Simulation summary

[rev-vdW-DF2 on r²SCAN+rVV10 geometries] normal-density SiO₂ continuous random network generated by bond switching, one HF molecule, at one cell's bottleneck, in a ring of 7 Si and 7 O atoms, centred 2.45 Å from the nearest atom of the undisturbed glass, closest contact H to O 1.62 Å (remark: not checked against measurements; the glass is a bond-switching model): barrier to permeation (highest point of the easiest path through the glass, relative to the free gas) = 0.05 eV, barrier to diffusion (highest point of the easiest path through the glass, relative to the lowest site) = 0.49 eV
[r²SCAN+rVV10] GeO₂ with an amorphous structure, one H2 molecule (remark: not checked against measurements; a learned potential made the glass; in some cells one of the path's saddles is unconfirmed, so the barrier may be too low, or the top is approximate, as no saddle converged): barrier to permeation (highest point of the easiest path through the glass, relative to the free gas, median over 5 cells) = 0.21 eV, barrier to permeation with zero-point energy (highest point of the easiest path through the glass, relative to the free gas, median over 5 cells) = 0.33 eV, barrier to diffusion (highest point of the easiest path through the glass, relative to the lowest site, median over 5 cells) = 0.36 eV, barrier to diffusion with zero-point energy (highest point of the easiest path through the glass, relative to the lowest site, median over 5 cells) = 0.41 eV
[r²SCAN+rVV10] a-Si:H (10% H, H₁₂Si₁₀₈ cell), one Kr atom, at one cell's bottleneck, in a ring of 8 Si atoms, centred 1.65 Å from the nearest atom of the undisturbed glass, closest contact Kr to H 2.54 Å (remark: not checked against measurements; a learned potential made the glass; bonds of the glass change; a lower path may be missing): barrier to permeation (highest point of the easiest path through the glass, relative to the free gas) = 5.95 eV, barrier to diffusion (highest point of the easiest path through the glass, relative to the lowest site) = 5.76 eV, zero-point correction to the barrier to permeation = 0.02 eV
[r²SCAN+rVV10] Y₂O₃ with an amorphous structure, one N2 molecule (remark: not checked against measurements; a learned potential made the glass; in some cells the gas is partly an ion, which semilocal DFT favours, or a lower path may be missing, or one of the path's saddles is unconfirmed, so the barrier may be too low): barrier to permeation (highest point of the easiest path through the glass, relative to the free gas, median over 5 cells) = 3.31 eV, barrier to permeation with zero-point energy (highest point of the easiest path through the glass, relative to the free gas, median over 5 cells) = 3.38 eV
[rev-vdW-DF2 on r²SCAN+rVV10 geometries] Si₅₂N₅₆H₁₆ model of Si-rich a-SiN:H with 13% hydrogen content, one NH3 molecule, at one cell's bottleneck, centred 1.72 Å from the nearest atom of the undisturbed glass, closest contact N to Si 1.77 Å (remark: not checked against measurements; the glass is a bond-switching model; bonds of the glass change; for the intact gas, which may also react with the glass; the gas reacts beyond the saddle; a lower path may be missing): barrier to permeation (highest point of the easiest path through the glass, relative to the free gas) = 3.45 eV, barrier to diffusion (highest point of the easiest path through the glass, relative to the lowest site) = 1.58 eV
[PBE0-D3(BJ) on r²SCAN+rVV10 geometries] Al₂SiO₅ with an amorphous structure, one Kr atom, at one cell's bottleneck, in a ring of 4 Al, 2 Si and 6 O atoms, centred 1.37 Å from the nearest atom of the undisturbed glass, closest contact Kr to Al 2.60 Å (remark: not checked against measurements; a learned potential made the glass; bonds of the glass change): barrier to permeation (highest point of the easiest path through the glass, relative to the free gas) = 4.61 eV, barrier to diffusion (highest point of the easiest path through the glass, relative to the lowest site) = 4.24 eV
[PBE0-D3(BJ) on r²SCAN+rVV10 geometries] amorphous SiOₓ with x = 1.75 (modelled as Si40O70), one He atom (remark: not checked against measurements; the glass is a bond-switching model): barrier to permeation (highest point of the easiest path through the glass, relative to the free gas, median over 5 cells) = 0.22 eV
[rev-vdW-DF2 on r²SCAN+rVV10 geometries] amorphous Si₃₀B₈O₇₂ (borosilicate glass, 4 B : 15 Si), one CO2 molecule, at one cell's bottleneck, in a ring of 8 Si, 2 B and 10 O atoms, centred 1.78 Å from the nearest atom of the undisturbed glass, closest contact C to O 2.39 Å (remark: not checked against measurements; the glass is a bond-switching model): barrier to permeation (highest point of the easiest path through the glass, relative to the free gas) = 1.21 eV
[rev-vdW-DF2 on r²SCAN+rVV10 geometries] HfAl₂O₅ with an amorphous structure, one H2 molecule, at one cell's bottleneck, centred 1.61 Å from the nearest atom of the undisturbed glass, closest contact H to O 1.74 Å (remark: not checked against measurements; a learned potential made the glass; bonds of the glass change; for the intact gas, which may also react with the glass; one of the path's saddles is unconfirmed, so the barrier may be too low): barrier to permeation (highest point of the easiest path through the glass, relative to the free gas) = 2.26 eV, barrier to diffusion (highest point of the easiest path through the glass, relative to the lowest site) = 1.97 eV
[r²SCAN on r²SCAN+rVV10 geometries] amorphous TiSi2O6, one HCl molecule, at one cell's bottleneck, in a ring of 1 Ti, 7 Si and 8 O atoms, centred 1.75 Å from the nearest atom of the undisturbed glass, closest contact H to O 1.73 Å (remark: not checked against measurements; a learned potential made the glass; for the intact gas, which may also react with the glass): barrier to permeation (highest point of the easiest path through the glass, relative to the free gas) = 1.55 eV, barrier to diffusion (highest point of the easiest path through the glass, relative to the lowest site) = 1.84 eV